DFT results

compound & space group & case & method & remark & result \\
\hline
Au3Ag2 & C2/m, no. 12 & -2.4% equibiaxial strain in (001) & GGA-PBEsol & without LO-TO splitting & top zone-centre optical mode 172 cm-1 \\
TiAg3 & P6_3/mmc, no. 194 & +2% equibiaxial strain in (0001) & GGA-PBEsol & - & out-of-plane strain ε⊥ for the (0001) orientation -1.494 % \\
TaGaAl2 & I4/mmm, no. 139 & - & r²SCAN & - & mass density 8.094 g/cm3; average distance from each atom to its closest neighbor 2.698 Å; unit-cell edge length a 3.815 Å; unit cell dimension c 8.589 Å; average nearest-neighbor distance at the 12-coordinate Ta site 2.814 Å \\
Na3MnH6 & R-3 & - & PBEsol+DMFT & - & maximum dynamically screened moment of a d shell in the paramagnetic state 2.225 μ_B; largest equal-time local magnetic moment of any d shell 2.505 μ_B \\